Calculated properties

Compound	Space group	Case	Method	Remark	Result
Zr3NiCu2Al3(10-10) surface	P-62m, hexagonal	16.9 Å thick film	r2SCAN	-	electronic DOS in a window of about ±0.2 eV centered on the Fermi energy 0.557 states/eV per atom
WAlO4(010) surface	P21/c, monoclinic	9.0 Å thick film	BEEF-vdW	-	electronic DOS in a window of about ±0.2 eV centered on the Fermi energy 0.426 states/eV per atom
Pd5BiSe2	I4/mmm, tetragonal	ultrathin sheet, 2-layer	r2SCAN+D3(BJ)	doubtful	electronic DOS in a window of about ±0.2 eV centered on the Fermi energy 0.536 states/eV per atom
MoVSe2Te2	Pm	sheet, 3 layers	r2SCAN	-	electronic DOS in a window of about ±0.2 eV centered on the Fermi energy 0.355 states/eV per atom; spin polarization around the Fermi energy -46.31 %; largest atomic spin magnetic moment 1.088 μ_B
Nb3WMo2	-	film, in (001) orientation,, roughly 14 Å in thickness, a {110} face of the cubic parent, outermost molybdenum substituted with silicon	HSE06	-	electronic DOS in a window of about ±0.2 eV centered on the Fermi energy 0.575 states/eV per atom
TiRhZn(11-20) surface	P-3m1, trigonal	8.7 Å thick film	r2SCAN	-	electronic DOS in a window of about ±0.2 eV centered on the Fermi energy 0.627 states/eV per atom
SrMgAg2Ga2(11-20) surface	P-3m1, trigonal	9.0 Å thick film	PBEsol	doubtful	electronic DOS in a window of about ±0.2 eV centered on the Fermi energy 0.504 states/eV per atom
Ca2AuGa	P4/mmm	(110) surface, 10.1 Å film	r2SCAN	-	electronic DOS in a window of about ±0.2 eV centered on the Fermi energy 0.584 states/eV per atom
CeSbTe	-	film, in (001) orientation,, around 9 Å in thickness	r2SCAN	-	electronic DOS in a window of about ±0.2 eV centered on the Fermi energy 1.680 states/eV per atom; spin polarization around the Fermi energy 90.32 %; largest atomic spin magnetic moment 0.920 μ_B
Rh4CoAl5	P4/mmm, tetragonal	-	PBEsol	-	electronic DOS in a window of about ±0.2 eV centered on the Fermi energy 0.258 states/eV per atom; spin polarization around the Fermi energy 5.32 %; polycrystalline shear modulus in the Voigt-Reuss-Hill approximation 114.5 GPa; aggregate Young's modulus Y (VRH) 290.3 GPa; C11 338.8 GPa; C12 144.1 GPa
BaAu2InSn	I-4m2, tetragonal	-	TM	-	electronic DOS in a window of about ±0.2 eV centered on the Fermi energy 0.481 states/eV per atom
Ru5Ir(10-10) surface	P-62m, hexagonal	4.0 Å thick film	r2SCAN	doubtful	electronic DOS in a window of about ±0.2 eV centered on the Fermi energy 1.462 states/eV per atom
Y2PdCuAl4(010) surface	Amm2, orthorhombic	8.5 Å thick film	AM05	-	electronic DOS in a window of about ±0.2 eV centered on the Fermi energy 0.596 states/eV per atom
Nb5In	P4/mmm, tetragonal	-	BEEF-vdW	-	electronic DOS in a window of about ±0.2 eV centered on the Fermi energy 0.810 states/eV per atom
Cu3Si	P63/mmc	(0001) surface, 8.1 Å film	PBEsol+D3(BJ)-ATM	-	electronic DOS in a window of about ±0.2 eV centered on the Fermi energy 0.285 states/eV per atom
RuRh2Pt6	C2/m	(001) surface, 7.8 Å film	LDA	-	electronic DOS in a window of about ±0.2 eV centered on the Fermi energy 1.796 states/eV per atom
HfTa5Mo4	P4/mmm	(101) surface, 12.6 Å film	r2SCAN	-	electronic DOS in a window of about ±0.2 eV centered on the Fermi energy 0.935 states/eV per atom
CoAuIn3(11-20) surface	P3m1, trigonal	9.0 Å thick film	HSE06	-	electronic DOS in a window of about ±0.2 eV centered on the Fermi energy 0.392 states/eV per atom
Sc2SnN(11-20) surface	R-3m, rhombohedral	4.9 Å thick film	r2SCAN+D3(BJ)	-	electronic DOS in a window of about ±0.2 eV centered on the Fermi energy 0.935 states/eV per atom
CaSc4Ga5(110) surface	P4/mmm, tetragonal	9.5 Å thick film	r2SCAN+D3(BJ)-ATM+SOC	-	electronic DOS in a window of about ±0.2 eV centered on the Fermi energy 0.543 states/eV per atom
ordered Hf0.5Zr0.5N	Pmmn, orthorhombic	-	rMS-RPBEl	-	electronic DOS in a window of about ±0.2 eV centered on the Fermi energy 0.267 states/eV per atom
La3Al2Sn2(100) surface	Immm, orthorhombic	11.0 Å thick film	PBEsol	-	electronic DOS in a window of about ±0.2 eV centered on the Fermi energy 1.009 states/eV per atom
TaPt2Pd	Pmmn, orthorhombic	-	OFR2	-	electronic DOS in a window of about ±0.2 eV centered on the Fermi energy 0.431 states/eV per atom
Ca5LaN4	C2/m	(100) surface, 15.2 Å film	v2-sregTM	-	electronic DOS in a window of about ±0.2 eV centered on the Fermi energy 0.369 states/eV per atom